DFT results

Q: What does r2SCAN give for a (100) slab of Ga2In2Mg (No. 127) (7.2 Å thick layer)?
A: The calculated electronic band gap is 0.00 eV.

Q: What does optB88-vdW give for As substituting for Hg in montroydite (HgO) (Pnma) (1 in 16)?
A: The calculated largest Eg near the Fermi energy is 0.752 eV and the calculated energy separation between the highest filled and lowest empty states is 0.000 eV.
Measurements on undoped HgO (Pnma) find a band gap of 2.19 eV (photoconductivity).

Task: estimate the r2SCAN+D3(BJ) result for a sheet of CdAlCl4 (P-1) (2 layers) (remark: doubtful).
Answer: harmonic average of the effective mass of holes over crystal directions 3.996 mₑ

Q: What does optB86b-vdW give for W substituting for Ta (8-fold site) in Ta4Al3 (P6/mmm) (1 in 16)?
A: The density of states within about 0.4 eV of the Fermi energy is 0.758 states/eV per atom.

Q: What does MACE-MPA-0 (machine-learned potential) give for a (11-20) slab of NiAl (nickel monoaluminide) (No. 156) (8.2 Å thick layer)?
A: The surface formation energy is 1.51 J m⁻².

Task: estimate the HSEsol result for a (11-20) slab of IrMn2N (No. 187) (4.0 Å thick layer).
Answer: calculated electronic band gap 0.00 eV

Task: estimate the r2SCAN result for a neutral Ir-site vacancy (V_Ir) (8-fold site) in InIr4Y5 (No. 123) (supercell size: 40 atoms).
Answer: average outward displacement of the defect's nearest neighbors -0.008 Å and maximum host-atom displacement 0.063 Å

Q: What does optPBE-vdW give for Ir at the Hf position (Ir_Hf) in 1T-hafnium ditelluride (No. 164) (site fraction 1/9)?
A: The density of states within about 0.4 eV of the Fermi energy is 0.262 states/eV per atom.